First-principles data

## ice VIII (water)
PBE+D4 results
theoretical direct band gap: 5.515 eV
experimental value: H2O (ice, P63/mmc): optical gap = 7.4 eV (ultraviolet absorption edge)

## ordered In0.4Ga0.6P0.4As0.6 (space group Imm2)
GGA-PBE results
lattice parameter a: 4.117 Å
b-axis length: 4.117 Å
unit-cell edge length c: 29.24 Å
crystal density: 4.862 g/cm³
mean nearest-neighbour distance: 2.493 Å

## NiPt (space group P-6m2), +1.2% uniaxial strain along [0001]
PET-OMat-S (machine-learned potential) results
V/N: 14 Å3/atom

## Sc3YIn2Ga3N9 (space group P31m), -3% uniaxial strain along [1-100], other dimensions held
GGA-PBEsol results
theoretical direct band gap: 1.853 eV

## YScInN3 (space group I4mm)
GGA-PBEsol results
orientationally averaged effective hole mass (harmonic average): 0.377 m_e

## HfZrTiGeO8 (space group I-4), +3% biaxial strain in the (001) plane
GGA-PBE results
out-of-plane strain normal to (001): -2.298 %

## ordered Ba0.5Ca0.5TiO3 (space group Pmm2)
MACE-MPA-0 (machine-learned potential) results
remark: doubtful: it relaxed to a cell whose proportions differ from the given one's by over 8%
V/N: 13 Å3/atom

## Ta3V7Ge6 (space group P-62m), +4.5% biaxial strain in the (10-10) plane
GGA-PBEsol results
DOS within ~0.4 eV of EF: 0.791 states/eV per atom
elastic strain energy: 61.35 meV per atom
average in-plane stress (tensile positive): 14.08 GPa

## ordered Ba0.5Sr0.5TiO3 (space group P4/mmm)
GGA-PBE results
CBM effective mass: 0.60 m_e

## CsLaIrO4 (space group I4mm), on the lattice of RbLaIrO4
GGA-PBE results
mean nearest-neighbour distance: 2.152 Å
avg. NN distance at the Cs site (9 neighbors): 2.850 Å

## PtFe (space group R-3m), +3% shear strain between [0001] and [1-100]
GGA-PBE results
magnetic moment: 1.6 μB per atom
experimental value: unstrained PtFe (L1_0, P4/mmm): saturation moment per atom = 1.7 μB (approximate value, magnetometry)

## ordered Hg0.25Zn0.75S (space group Pm), at 6 GPa
PBE0@PBE results
theoretical direct band gap: 3.200 eV

## CdZn2Te3 (space group P3m1)
GGA-PBEsol results
theoretical bandgap energy: 0.8 eV

## As2SeTe2 (space group R-3m)
PBE+D3(BJ) results
lowest Γ-point phonon frequency excluding acoustic modes (imaginary reported as negative): 56.18 cm^-1

## ordered Ba0.5Sr0.5Pt5 (space group P6/mmm)
GGA-PBE results
lattice parameter a: 5.540 Å
unit-cell edge length c: 8.764 Å
crystal density: 15.51 g/cm³
mean nearest-neighbour distance: 2.790 Å

## boron nitride (BN) (space group Fmm2), +2.4% uniaxial strain along [100]
GW (G₀W₀@PBE) results
theoretical bandgap energy: 5.0 eV
experimental value: unstrained BN (hexagonal, P63/mmc): band gap = 6.4 eV (approximate)

## BiNbS2Se2 (space group P3m1)
GGA-PBE results
remark: doubtful: it includes the strain energy of another functional's geometry
heat of formation: -0.4 eV per atom

## PdTa2Se5, sheet
GGA-PBEsol results
remark: doubtful
work function: 5.0 eV

## ordered CdSn0.5Ge0.5O3 (space group R3), on the lattice of Zn2SnGeO6
LDA results
mean nearest-neighbour distance: 1.910 Å
average Cd-site bond length (first coordination sphere): 2.163 Å

## Pt2Pd3RuSi3 (space group Pm), -1.5% uniaxial strain along [100]
r²SCAN results
DOS within ~0.2 eV of EF: 0.382 states/eV per atom
elastic strain energy: 1.406 meV per atom
σ_uniaxial (tensile > 0): -2.024 GPa

## RuFe2Ni (space group P4/mmm), at 5 GPa
GGA-PBE results
V/N: 12 Å3/atom

## Sc2CoSiN4 (space group P-6m2)
PET-OMat-S (machine-learned potential) results
V/N: 12 Å3/atom

## ordered W0.75Mo0.25Ge0.25Si1.75 (space group Cm), +3.6% biaxial strain in the (001) plane
r²SCAN results
V/N: 14 Å3/atom

## Cu3In2AlO6 (space group C2/m)
HSE results
theoretical direct band gap: 2.864 eV